Simulation summary

Al₂MgO₄ spinel (Fd3̄m), Al-site Ba (Ba_{Al}) by r2SCAN meta-GGA → Bader charge on Ba for defect charge state q = -1 1.42 e
orthorhombic Sb₂S₃, Sb-site Ba (Ba_{Sb}), Wyckoff 4c, CN = 6 (S), d_avg = 2.84 Å by r2SCAN+rVV10 → Bader charge on Ba for defect charge state q = +1 1.47 e, Bader charge on Ba for defect charge state q = -1 1.47 e